Simulation summary

[PBEsol] hydroxylated wurtzite ZnO(10-10) surface with 3.0 terminal OH, 3.0 bridging OH and 3.0 adsorbed H2O per nm², band of the wag of OH2 bonded to Zn (mixed with the rock of OH2 bonded to Zn; 4 modes per cell), 1.3 nm² supercell (remark: not checked against measurements): per-cell infrared absorption intensity for light polarized normal to the surface = 240 km/mol